Computed values

r²SCAN run on RhPt (R-3m) finished: density = 17.05 g/cm³, energy above competing phases = 26 meV/atom, cohesive energy = 5.56 eV/atom, states at Fermi level = 1.64 per eV per atom
r²SCAN+rVV10 run on LuAg6ScSb4S12 (R3) finished: density = 4.75 g/cm³, energy above competing phases = 70 meV/atom, cohesive energy = 3.76 eV/atom
r²SCAN run on Ti7B12Sb2 (P-6m2) finished: density = 5.16 g/cm³, energy above competing phases = 46 meV/atom, cohesive energy = 6.31 eV/atom, states at Fermi level = 0.22 per eV per atom
r²SCAN run on Ba2LaCu2TaO9 (P4/mmm) finished: density = 7.59 g/cm³, energy above competing phases = 25 meV/atom, cohesive energy = 5.78 eV/atom, states at Fermi level = 0.06 per eV per atom